Calculated properties

formula; space group; case; method; remark; result; experiment
trigonal SiO2; P3121; cleavage along the (01-12) plane, α-quartz, O/Si termination pair, cut between layers 0.23 Å apart; r²SCAN; "the indices depend on the axes' setting, which may be turned 180° about c from the usual one; on a k-mesh that may miss the band edges"; "calculated energy gap Eg with the separation across the cleavage plane rigidly increased by 0.15 Å 6.46 eV; calculated energy gap Eg with the separation across the cleavage plane rigidly increased by 0.3 Å 6.04 eV; calculated energy gap Eg with the separation across the cleavage plane rigidly increased by 0.45 Å 5.34 eV; calculated energy gap Eg with the separation across the cleavage plane rigidly increased by 0.6 Å 4.44 eV; calculated energy gap Eg with the separation across the cleavage plane rigidly increased by 0.8 Å 3.15 eV; calculated energy gap Eg with the separation across the cleavage plane rigidly increased by 1.05 Å 1.63 eV"; -
cubic Si; Fd-3m; (111) cleavage through a layer of substitutional P on Si sites, P areal density 3.9 nm⁻², i.e. 1 per 2 in-plane primitive cells, uncharged cell, interlayer spacing 2.36 Å at the cut; r²SCAN; on a k-mesh that may miss the band edges; "calculated energy gap Eg with the separation across the cleavage plane rigidly increased by 0.25 Å 0.00 eV; calculated energy gap Eg with the separation across the cleavage plane rigidly increased by 0.39 Å 0.00 eV; calculated energy gap Eg with the separation across the cleavage plane rigidly increased by 0.45 Å 0.00 eV; calculated energy gap Eg with the separation across the cleavage plane rigidly increased by 0.65 Å 0.00 eV; calculated energy gap Eg with the separation across the cleavage plane rigidly increased by 0.9 Å 0.00 eV; calculated energy gap Eg with the separation across the cleavage plane rigidly increased by 1.4 Å 0.00 eV"; -
AlN; P63mc; cleavage through a sheet of interstitial Fe in the (10-10) plane, wurtzite structure, 1.62 Fe per nm² or 1 per 4 primitive cells of the plane, neutral cell, cut between atomic planes 1.79 Å apart, with Al and N outermost on both sides; r²SCAN; on a k-mesh that may miss the band edges; "calculated energy gap Eg with the separation across the cleavage plane rigidly increased by 0.25 Å 1.49 eV; calculated energy gap Eg with the separation across the cleavage plane rigidly increased by 0.45 Å 1.30 eV; calculated energy gap Eg with the separation across the cleavage plane rigidly increased by 0.65 Å 1.13 eV; calculated energy gap Eg with the separation across the cleavage plane rigidly increased by 0.9 Å 0.94 eV; calculated energy gap Eg with the separation across the cleavage plane rigidly increased by 1.4 Å 0.68 eV; calculated energy gap Eg with the separation across the cleavage plane rigidly increased by 2.2 Å 0.35 eV"; -
orthorhombic PdSi; Pnma; freestanding nanowire (growth direction [010], diameter 0.47 nm), modeled as a periodic Pd2Si2 cell of 4 atoms; PBEsol + non-self-consistent spin-orbit coupling on rescaled r²SCAN geometries; -; calculated band gap 0.16 eV; undoped PdSi (B31, Pnma): band gap = 0 eV (a metal, no gap)
rhombohedral Bi2Se3; R-3m; cleavage along the (0001) plane, tetradymite structure, both surfaces Se-terminated, split across an interplanar spacing of 2.80 Å; r²SCAN+rVV10; on a k-mesh that may miss the band edges; "calculated energy gap Eg with the separation across the cleavage plane rigidly increased by 0.15 Å 0.65 eV; calculated energy gap Eg with the separation across the cleavage plane rigidly increased by 0.3 Å 0.69 eV; calculated energy gap Eg with the separation across the cleavage plane rigidly increased by 0.45 Å 0.72 eV; calculated energy gap Eg with the separation across the cleavage plane rigidly increased by 0.6 Å 0.74 eV; calculated energy gap Eg with the separation across the cleavage plane rigidly increased by 0.8 Å 0.75 eV; calculated energy gap Eg with the separation across the cleavage plane rigidly increased by 1.05 Å 0.77 eV"; -
ZnS; F-43m; in tension along [111], other stresses relaxed; HSE06 on r²SCAN geometries; on a coarse k-mesh that may miss the band edges; energy gap Eg at the strain of maximum r2SCAN stress 2.37 eV; -
GaN; P63mc; periodically ordered alloy containing 1 In_Ga per 4 Ga lattice sites, wurtzite-derived Ga3InN4 cell in P3m1, no net charge, (0001) planes fully occupied by indium, shear loading along [-12-10] on (10-10), relaxed so that only the applied shear stress remains; r²SCAN; on a k-mesh that may miss the band edges; "calculated Eg at a shear strain of 0% (highest filled to lowest empty state, 0 if the solute contributes carriers) 1.06 eV; calculated Eg at a shear strain of 1.4% (highest filled to lowest empty state, 0 if the solute contributes carriers) 1.03 eV; calculated Eg at a shear strain of 3.5% (highest filled to lowest empty state, 0 if the solute contributes carriers) 0.97 eV; calculated Eg at a shear strain of 7% (highest filled to lowest empty state, 0 if the solute contributes carriers) 0.88 eV; calculated Eg at a shear strain of 10.5% (highest filled to lowest empty state, 0 if the solute contributes carriers) 0.81 eV; calculated Eg at a shear strain of 14% (highest filled to lowest empty state, 0 if the solute contributes carriers) 0.75 eV"; -
InP; F-43m; periodically ordered alloy containing 1 Ge_In per 8 In lattice sites, cell formula In7GeP8, SG F-43m, charge 0, shear plane (111), shear direction [11-2], other σij = 0; HSE06 on r²SCAN geometries; on a coarse k-mesh that may miss the band edges; band gap at the r2SCAN peak stress (highest occupied to lowest unoccupied level, zero if the solute adds carriers) 0.00 eV; -
GaSb; F-43m; in tension along [111], other stresses relaxed; r²SCAN; on a k-mesh that may miss the band edges; calculated Eg at 12.5% strain in tension 0.00 eV; -
tetragonal Bi2O2Se; I4/mmm; cleavage along the (101) plane, anti-ThCr2Si2-type structure, cut between atomic planes 1.10 Å apart, with Bi outermost on both sides; r²SCAN; on a k-mesh that may miss the band edges; "calculated energy gap Eg with the separation across the cleavage plane rigidly increased by 0.15 Å 0.80 eV; calculated energy gap Eg with the separation across the cleavage plane rigidly increased by 0.3 Å 0.72 eV; calculated energy gap Eg with the separation across the cleavage plane rigidly increased by 0.45 Å 0.66 eV; calculated energy gap Eg with the separation across the cleavage plane rigidly increased by 0.6 Å 0.62 eV; calculated energy gap Eg with the separation across the cleavage plane rigidly increased by 0.8 Å 0.58 eV; calculated energy gap Eg with the separation across the cleavage plane rigidly increased by 1.05 Å 0.57 eV"; -
tetragonal ZrO2; P42/nmc; tetragonal polymorph, stretched along [100] under uniaxial stress; HSE06 on r²SCAN geometries; "past the first instability in r2SCAN; on a coarse k-mesh that may miss the band edges"; energy gap Eg at the strain of maximum r2SCAN stress 5.44 eV; -
rhombohedral GeTe; R3m; polar rhombohedral phase, resolved shear on (0001) in [-12-10], other stresses zero; HSE06 on r²SCAN geometries; on a coarse k-mesh that may miss the band edges; energy gap Eg at the strain of maximum r2SCAN stress 0.91 eV; -
Ge3N4; P63/m; β-Si3N4-type structure, in shear on (01-10) along [0001], other stresses relaxed; r²SCAN; on a coarse k-mesh that may miss the band edges; energy gap Eg at the strain of maximum r2SCAN stress 2.17 eV; -
cubic BAs; F-43m; one-dimensional strain normal to (110), laterally clamped; r²SCAN; on a k-mesh that may miss the band edges; "calculated Eg at 15% strain in tension 0.10 eV; calculated Eg at 18% strain in tension 0.00 eV; calculated Eg at 21% strain in tension 0.00 eV; calculated Eg at 24% strain in tension 0.00 eV; calculated Eg at 27% strain in tension 0.00 eV; calculated Eg at 30% strain in tension 0.00 eV"; -
cubic MgAl2O4; Fd-3m; spinel structure, uniaxial tension along [111], other stresses relaxed; HSE06 on r²SCAN geometries; on a coarse k-mesh that may miss the band edges; energy gap Eg at the strain of maximum r2SCAN stress 4.79 eV; -